Calculated properties

formula	case	method	remark	Q_Bader of Zn (ground state) [e]	net Bader charge of the core-ionized zinc atom, core-hole charge included [e]
fluorinated wurtzite ZnO(10-10) with 11.9 F per nm²	surface Zn atom (bonded to 3 F and O, and to Cl of the adsorbate; 1.4 Å below the adsorbate-free surface's top heavy atom) beside reacted SiH2Cl2 (split into ClFH2Si (with F from the slab, with no bond to the surface) and Cl (on Zn)), at a coverage of 0.75/nm²	r2SCAN on r2SCAN+rVV10 geometries	the surface is metastable, as it has a lower form; other products may be lower	1.38	1.97